{"formula": "InSnTe3", "sg": "P21/m", "xc": "optB88-vdW", "mass per unit volume [g/cc]": 6.33, "energy relative to competing phases [meV/atom]": 33, "electronic DOS g(E_F) [per eV per atom]": 0.39}
{"formula": "Lu2C", "sg": "P-3m1", "xc": "r²SCAN", "mass per unit volume [g/cc]": 9.65, "energy relative to competing phases [meV/atom]": 40, "energy of cohesion [eV/atom]": 5.87, "electronic DOS g(E_F) [per eV per atom]": 0.54}
{"formula": "Na3AlO3", "sg": "C2/m", "xc": "r²SCAN", "mass per unit volume [g/cc]": 2.65, "energy relative to competing phases [meV/atom]": 32, "energy of cohesion [eV/atom]": 4.40}
{"formula": "NaY7Ag2Si6As4", "sg": "R3m", "xc": "r²SCAN", "mass per unit volume [g/cc]": 4.99, "energy relative to competing phases [meV/atom]": 59, "energy of cohesion [eV/atom]": 4.74, "electronic DOS g(E_F) [per eV per atom]": 0.36}
{"formula": "NiAl2GeO6", "sg": "R3", "xc": "r2SCAN+U", "mass per unit volume [g/cc]": 5.19}
{"formula": "Cs2ThCl4F2", "sg": "C2/m", "xc": "r2SCAN+rVV10", "mass per unit volume [g/cc]": 4.20, "energy relative to competing phases [meV/atom]": 62, "energy of cohesion [eV/atom]": 4.62}
{"formula": "Ca2PbF6", "sg": "P-3m1", "xc": "r2SCAN+rVV10", "mass per unit volume [g/cc]": 5.10, "energy relative to competing phases [meV/atom]": 25, "energy of cohesion [eV/atom]": 5.13}
{"formula": "TiPd4Zn3", "sg": "P21", "xc": "r²SCAN", "mass per unit volume [g/cc]": 9.63, "energy relative to competing phases [meV/atom]": 104, "energy of cohesion [eV/atom]": 3.70, "electronic DOS g(E_F) [per eV per atom]": 0.46}
{"formula": "pyrochlore La2Ti2O7", "xc": "r²SCAN", "mass per unit volume [g/cc]": 5.69, "energy relative to competing phases [meV/atom]": 62, "energy of cohesion [eV/atom]": 6.95, "experiment": "La2Ti2O7 (monoclinic layered perovskite, P21): density = 5.78 g/cm³ (theoretical density from unit cell)"}
{"formula": "Sc4Ge5Cl", "sg": "Cmcm", "xc": "r2SCAN+rVV10", "mass per unit volume [g/cc]": 5.13, "energy relative to competing phases [meV/atom]": 49, "energy of cohesion [eV/atom]": 4.81, "electronic DOS g(E_F) [per eV per atom]": 0.31}
{"formula": "CdSn4S8", "sg": "F-43m", "xc": "r2SCAN+U", "mass per unit volume [g/cc]": 4.44, "energy relative to competing phases [meV/atom]": 90, "electronic DOS g(E_F) [per eV per atom]": 0.46}
{"formula": "hexagonal Mn5Ge3", "xc": "revTPSS", "mass per unit volume [g/cc]": 7.74, "electronic DOS g(E_F) [per eV per atom]": 0.60}
{"formula": "Hf2Ni8ZnP", "sg": "Pmmm", "xc": "GGA-PBEsol", "mass per unit volume [g/cc]": 10.33, "energy relative to competing phases [meV/atom]": 86, "electronic DOS g(E_F) [per eV per atom]": 0.67}
{"formula": "Cd3ZnNb4O14", "sg": "C2", "xc": "GGA-PBEsol", "mass per unit volume [g/cc]": 5.99, "energy relative to competing phases [meV/atom]": 59}
{"formula": "Li3Ta8Os3Ir5Sn5Ge3", "sg": "Pmm2", "xc": "r²SCAN", "mass per unit volume [g/cc]": 13.51, "energy relative to competing phases [meV/atom]": 19, "energy of cohesion [eV/atom]": 6.30}
{"formula": "Co2AuSe4", "sg": "Fd-3m", "xc": "r2SCAN+rVV10", "mass per unit volume [g/cc]": 8.03, "energy relative to competing phases [meV/atom]": 38, "energy of cohesion [eV/atom]": 3.79, "electronic DOS g(E_F) [per eV per atom]": 0.40}
{"formula": "NaCa15Y31GeO64", "sg": "R3m", "xc": "r²SCAN", "mass per unit volume [g/cc]": 4.24, "energy relative to competing phases [meV/atom]": 74, "energy of cohesion [eV/atom]": 6.63}
{"formula": "Hf3Ta6Ge2C7", "sg": "P3m1", "xc": "r2SCAN+rVV10", "mass per unit volume [g/cc]": 13.16, "energy of cohesion [eV/atom]": 8.10, "electronic DOS g(E_F) [per eV per atom]": 0.215}
{"formula": "NdCoSi", "sg": "P4/nmm", "xc": "r²SCAN", "mass per unit volume [g/cc]": 6.56, "energy relative to competing phases [meV/atom]": 14, "electronic DOS g(E_F) [per eV per atom]": 0.14}
{"formula": "Rh2Ir2Si3Sb", "sg": "P21/c", "xc": "r²SCAN", "mass per unit volume [g/cc]": 10.94, "energy relative to competing phases [meV/atom]": 13, "energy of cohesion [eV/atom]": 5.93, "electronic DOS g(E_F) [per eV per atom]": 0.18}
{"formula": "CaIr2Sn", "sg": "Cmcm", "xc": "r²SCAN", "mass per unit volume [g/cc]": 11.39, "energy of cohesion [eV/atom]": 5.23, "electronic DOS g(E_F) [per eV per atom]": 0.567}
{"formula": "NaCmGe38Se8S32", "sg": "P-1", "xc": "r²SCAN", "mass per unit volume [g/cc]": 4.45, "energy relative to competing phases [meV/atom]": 140, "energy of cohesion [eV/atom]": 3.57}
{"formula": "BaCaMg4N4", "sg": "P-3m1", "xc": "r²SCAN", "mass per unit volume [g/cc]": 3.83, "energy relative to competing phases [meV/atom]": 48, "energy of cohesion [eV/atom]": 3.87}
{"formula": "ScV2C2", "sg": "R-3m", "xc": "r²SCAN", "mass per unit volume [g/cc]": 4.92, "energy relative to competing phases [meV/atom]": 93, "energy of cohesion [eV/atom]": 6.26, "electronic DOS g(E_F) [per eV per atom]": 0.43}
{"formula": "AuHf7O16", "sg": "P1", "case": "without spin polarization", "xc": "r²SCAN", "mass per unit volume [g/cc]": 10.51, "energy of cohesion [eV/atom]": 7.14}
{"formula": "Rh2AlPb", "sg": "P4/mmm", "xc": "r²SCAN", "mass per unit volume [g/cc]": 11.40, "energy relative to competing phases [meV/atom]": 209, "energy of cohesion [eV/atom]": 4.78, "electronic DOS g(E_F) [per eV per atom]": 0.57}
{"formula": "Sc3As2S", "sg": "Immm", "xc": "r²SCAN", "mass per unit volume [g/cc]": 4.47, "energy relative to competing phases [meV/atom]": -5, "energy of cohesion [eV/atom]": 5.26, "electronic DOS g(E_F) [per eV per atom]": 0.28}
{"formula": "CaY4Sb4Te", "sg": "P4/nmm", "xc": "r²SCAN", "mass per unit volume [g/cc]": 5.52, "energy relative to competing phases [meV/atom]": 12, "energy of cohesion [eV/atom]": 4.59, "electronic DOS g(E_F) [per eV per atom]": 0.09}
{"formula": "Ti2BiO", "sg": "Cmmm", "xc": "r²SCAN", "mass per unit volume [g/cc]": 6.63, "energy of cohesion [eV/atom]": 5.05, "electronic DOS g(E_F) [per eV per atom]": 0.553}
{"formula": "LuSc22MoSe24S24", "sg": "P1", "xc": "HSEsol", "mass per unit volume [g/cc]": 4.32, "energy relative to competing phases [meV/atom]": 69}
{"formula": "Hf2Ti6C3N4", "sg": "P4332", "xc": "r²SCAN", "mass per unit volume [g/cc]": 7.32, "energy relative to competing phases [meV/atom]": 51, "energy of cohesion [eV/atom]": 7.02, "electronic DOS g(E_F) [per eV per atom]": 0.30}
{"formula": "Sc2TeS2", "sg": "Immm", "xc": "r²SCAN", "mass per unit volume [g/cc]": 3.71, "energy relative to competing phases [meV/atom]": 20, "energy of cohesion [eV/atom]": 5.17}